First-principles data

Within MACE-MPA-0+D3(BJ) (machine-learned potential), C5H12N2S (space group P21/c) (at 1 GPa) is found to have a lowest Γ-point phonon frequency excluding acoustic modes (imaginary reported as negative) of 31.39 cm^-1.